DFT results

RPBE + defect scattering theory predicts that N at a vacancy of Au near Au on Al's site in monoclinic intermetallic AuAl (P2₁/m) (replacing one 2e Al atom whose nearest neighbor is Au at 2.61 Å, cell with β = 92°) (remark: not checked against measurements; less reliable, as a host atom has left its site; may depend on the cell's size) has a residual resistivity in the dilute limit (averaged over directions) of 34.7 μΩ cm per at.%.